According to r2SCAN+rVV10, triclinic SbAsP₂ (P1) has a calculated band gap of 0.00 eV.

At the HSE06@PBE level, monoclinic AsTaO₄ (Pc) shows a calculated band gap of 4.14 eV.

At the PBEsol level, monoclinic ordered Ge₀.₇₅Sn₀.₁₂₅Si₀.₁₂₅ (Pm) shows a calculated band gap of 0.00 eV.

In the lab, TiO2 (TiO2 (B), C2/m) shows a band gap of 3.0 eV (n-type). At the rev-vdW-DF2 level, a (100)-oriented surface of titanium(IV) oxide(B) (C2/m) (11.8 Å film) shows a calculated band gap of 2.76 eV.

At the revPBE level, the rhombohedral Ga₂AsBi (112̄0) surface (R3m) (6.3 Å film) shows a calculated band gap of 0.00 eV.

According to r²SCAN, the (010) surface of HfTiSi4 (Amm2) (7.2 Å film) has a calculated band gap of 0.00 eV.

At the LDA level, orthorhombic Al₂SnO₅ (Cmcm) shows a calculated band gap of 3.18 eV.

As measured, bulk In2O3 (corundum type, R-3c) has a band gap of 3.0 eV (approximate). At the HSE06@PBE level, the rhombohedral diindium trioxide (0001) surface (9.7 Å film) shows a calculated band gap of 2.86 eV.